Calculated properties

Cu self-diffusion along the coincidence interface of Cu(111) with two sheets of graphene, cell matching 12:13, misorientation 16.1°, strain on graphene -1.5%/-1.5% by RPBE+D4 (remark: the same calculation in r2SCAN missed its lab check; an idealized interface) → Em^vac along [-101] for Cu 0.75 eV, Em^vac along [1-21] for Cu 0.75 eV